Task: estimate the r2SCAN+U+rVV10 result for CsCrGe₂Cl₈ (space group P-3).
Answer: magnetization 0.11 T

Task: estimate the hybrid DFT (HSE06) result for KEuHgBi (space group F-43m).
Answer: computed lowest direct bandgap 1.10 eV

Task: estimate the r2SCAN+rVV10 result for La₂AlSe (space group Cmcm).
Answer: density of states at the Fermi level 0.59 per eV per atom

Q: What does DFT (r2SCAN) give for Ta₄MoRh (space group P4/mmm)?
A: The distance between the nearest tantalum and molybdenum atoms is 2.77 angstrom and the distance between the nearest tantalum and rhodium atoms is 2.77 angstrom.

Task: estimate the DFT (r2SCAN) result for ScHf₃ (space group P6₃/mmc).
Answer: unscreened Drude ħω_p 3.20 eV, smallest principal Drude plasma energy ħω_p 3.08 eV, lowest plasmon excitation energy 8.43 eV, solar absorptance αs (opaque) 44 %, luminous transmittance T_lum for a 10 nm thin film 19 % and width of the hyperbolic region 0.00 eV

Q: What does DFT (r2SCAN) give for Ta₄CoNi (space group I422)?
A: The interband part of Im ε(ω) at a photon energy of 3 eV is 19 and the interband part of Im ε(ω) at a photon energy of 5 eV is 13.

Task: estimate the DFT (r2SCAN) result for KScH2As2O8 (space group C2/c).
Answer: electron density-of-states effective mass 0.58 m0, conduction-band effective DOS at 300 K 1.1e+19 per cm³, energy offset of the second conduction band from the first 0.71 eV, hole effective mass 17 m0, m*_DOS,h 14 m0 and effective density of states in the valence band at 300 K 1.3e+21 per cm³

Q: What does DFT (r2SCAN) give for IrCuAl₂ (space group Cmme)?
A: The E_form is -0.72 eV/atom.

Q: What does DFT (r2SCAN) give for MgRuP (space group P4/nmm)?
A: The density of states at the Fermi level is 0.52 per eV per atom.

Task: estimate the r2SCAN+rVV10 result for Cs2Sc2Sb2S (space group I4/mmm).
Answer: scandium 3d density of states at the Fermi energy per eV per scandium atom 0.10, antimony 5s density of states at the Fermi energy per eV per antimony atom 0.009, antimony 5p density of states at the Fermi energy per eV per antimony atom 0.71 and sulfur 3p density of states at the Fermi energy per eV per sulfur atom 0.082

Task: estimate the DFT (r2SCAN) result for Y₂Pt₆Ge (space group C2/m).
Answer: electron occupation of the 4d subshell per yttrium atom 2.0, yttrium 4d band centre (filled states only, Fermi level at zero) -3.32 eV, electron occupation of the 5d subshell per platinum atom 9.0, platinum 5d band centre (filled states only, Fermi level at zero) -3.51 eV, electron occupation of the 4s subshell per germanium atom 1.3 and germanium 4s band centre (filled states only, Fermi level at zero) -10.28 eV

Q: What does DFT (r2SCAN) give for Hf₃Co₄Ge₂Si₂ (space group Immm)?
A: The (ρλ)_max (worst transport axis) is 64.1 ×10⁻¹⁶ Ω m² and the spin polarization of the current is 26 %.